First-principles data

| Crystal | Symmetry | Method | Cell volume per atom [Å^3/atom] |
|---|---|---|---|
| TiMo2H6 | Immm | r2SCAN meta-GGA | 7 |
| Na2Ir(OH)6 | P-1 | r2SCAN+rVV10 | 9 |
| MgTiVO4 | P4_122, No. 91 | r2SCAN meta-GGA | 11 |
| Ba3ZnS4 | P2_1/m, No. 11 | r2SCAN meta-GGA | 29 |